Simulation summary

[SevenNet-l3i5 (machine-learned potential)] β-Si₃N₄ (No. 176), S_N (site 2 of 2), 1 in 16: substitution energy = 3.62 eV
[LDA] Na₃In (No. 225): density of states within about 0.4 eV of the Fermi level = 0.532 states/eV per atom, energy of mixing from Na and In in the Im-3m structure = -70.75 meV/atom, shear modulus (Hill average) = 6.46 GPa, Young's modulus (Hill average) = 17.18 GPa, Poisson's ratio (Hill average) = 0.329
[r2SCAN+D3(BJ)] ordered In₀.₅Ga₀.₅AlSe₀.₅S₂.₅ (No. 6) (remark: doubtful: it includes the strain energy of another functional's geometry): energy of mixing from InGaAl2Se6 and InGaAl2S6 in the Pm structure = 9.509 meV/atom
[LDA] ordered In₀.₅Ga₀.₅S (No. 187), V_In×, 32-atom cell, from the pure elements (remark: doubtful: it includes the strain energy of another functional's geometry): formation energy = 2.90 eV